Calculated properties

At the SevenNet-l3i5+D3(BJ) (machine-learned potential) level, a neutral As vacancy in Ba2Ca2As2O (I4/mmm) (35-atom cell, from the pure elements) shows a defect formation energy of 3.11 eV.

According to vdW-DF-C09, the point defect V_S× (site 4 of 4) in TaMoS₄ (R3m, #160) (24-atom cell, from the pure elements) (remark: doubtful: it includes the strain energy of another functional's geometry) has a defect formation energy of 3.95 eV.